Simulation summary

compound  space group  method  remark  harmonic mean of the directional hole effective masses [m₀]
KH2I  Pmmn  DFT-PBEsol  -  1.296
GaAl3Sb3As  R3m  vdW-DF3-opt1  doubtful: the gap is so narrow that the bands may be inverted  0.101
Cd2Hg2ZnTe5  Imm2  DFT-r2SCAN  -  0.116
Au2Al2Se3Te  C2  DFT-r2SCAN  doubtful  0.569